RPA@r²SCAN gives KCP [Cc] an enthalpy of formation of 0.35 eV atom⁻¹.
GW (G0W0@r²SCAN) predicts that Rb2YScS4 [P-3m1] has a computed lowest direct bandgap of 4.539 eV.
LDA predicts that CaYRh2 [P4/mmm] (remark: doubtful) has an electronic DOS in a window of about ±0.2 eV centered on the Fermi energy of 0.406 states/eV per atom and a Fermi velocity averaged over the Fermi surface of 6.190 10⁵ m/s.
MS-PBEl predicts that La2PdPtIn2Ga4 [C222] has an electronic DOS in a window of about ±0.4 eV centered on the Fermi energy of 0.455 states/eV per atom and a LaPdInGa2–LaPtInGa2 mixing energy (I-4m2 endmembers as reference) of -1.355 meV per atom.
r²SCAN+SOC predicts that Ru2Co3Ag [P4/mmm] (remark: doubtful) has an electronic DOS in a window of about ±0.2 eV centered on the Fermi energy of 1.010 states/eV per atom.
GW (G0W0@HSE06) gives RbBe4As3 [P4/mmm] a computed lowest direct bandgap of 1.708 eV.
r²SCAN predicts that AgCuIn2Te4 [I-42m] (-1% biaxial strain in the (001) plane) (remark: without LO-TO splitting) has a maximum zone-center phonon frequency (no LO-TO splitting) of 178 cm-1.
PBEsol predicts that LaGeAl3 [I4mm] has a mean atomic volume of 20.3 A^3/atom.
PET-OMat-S (machine-learned potential) predicts that RbN3 [P4/mmm] has a mean atomic volume of 20.7 A^3/atom.
PBEsol on HSE06 bands+SOC predicts that MgZnSe2 [P-4m2] has an orientation-averaged electron mobility at 300 K of 441.3 cm²/(V s), a mobility of electrons within the basal plane at T = 300 K of 442.6 cm²/(V s), a mobility of electrons parallel to the c axis at T = 300 K of 438.6 cm²/(V s), a Tr(μh)/3 at T = 300 K of 30.46 cm²/(V s), a 300 K ab-plane hole mobility μh of 30.98 cm²/(V s) and an out-of-plane (c-axis) hole mobility at 300 K of 29.41 cm²/(V s).
MACE-MPA-0+D3(BJ) (machine-learned potential) gives LiScNiSn [F-43m] a B0 of 109 GPa.
PET-OMat-S (machine-learned potential) gives Ta2VCo2Mo [C2/m] a B0 of 206 GPa.